Calculated properties

When a free-standing 1.21 nm diameter [110] nanowire of OsAl (space group Pm-3m) (36 atoms per repeat, as Al18Os18, 300 K, current along the wire) is calculated with RPBE on rescaled r2SCAN geometries (remark: not checked against measurements; functionals differ widely on its moments), the ballistic quantum conductance at ΔEF = -0.2 eV is 6.41 G₀, the ballistic quantum conductance at ΔEF = -0.1 eV is 6.77 G₀, the ballistic quantum conductance at ΔEF = +0.1 eV is 4.64 G₀ and the ballistic quantum conductance at ΔEF = +0.2 eV is 4.58 G₀. We ran RPBE on rescaled r2SCAN geometries on a free-standing 0.94 nm diameter [100] nanowire of Al3Zr (space group I4/mmm) (D023 structure, 16 atoms per repeat, as Al12Zr4, 300 K, current along the wire) (remark: not checked against measurements; its moments gain little, and may vanish with more k-points) and found that its ballistic quantum conductance at ΔEF = -0.2 eV is 4.50 G₀, its ballistic quantum conductance at ΔEF = -0.1 eV is 3.89 G₀, its ballistic quantum conductance at ΔEF = +0.1 eV is 6.09 G₀ and its ballistic quantum conductance at ΔEF = +0.2 eV is 4.62 G₀. When an isolated [100] wire in vacuum, 1 nm in diameter, of cubic Co (space group Fm-3m) (26 atoms per repeat, 300 K, current along the wire) is calculated with r2SCAN on rescaled PBEsol geometries (remark: not checked against measurements; a lower magnetic state may have been missed), the ballistic conductance is 10.3 G₀, the area-normalized ballistic conductance is 0.996 ×10¹⁵ S/m², the per-area ballistic conductance ratio (G/A)/(G/A)_bulk is 0.791, the conductivity relative to bulk at the same constant relaxation time is 0.692 and the majority-spin ballistic conductance fraction G_maj/(G_maj + G_min) is 51 %. We ran PBEsol on rescaled r2SCAN geometries on an isolated [100] wire in vacuum, 0.93 nm in diameter, of tetragonal Mo2N (space group I41/amd) (24 atoms per repeat, as Mo16N8, 300 K, current along the wire) (remark: not checked against measurements) and found that its ballistic conductance is 5.40 G₀, its area-normalized ballistic conductance is 0.628 ×10¹⁵ S/m², its per-area ballistic conductance ratio (G/A)/(G/A)_bulk is 0.658 and its conductivity relative to bulk at the same constant relaxation time is 0.514.